1. RhZn2 (space group Pnma): r2SCAN meta-GGA zz component of the Rh electric-field-gradient tensor in its principal axis system -2.51 ×10²¹ V/m², EFG asymmetry parameter η at the Rh site 0.75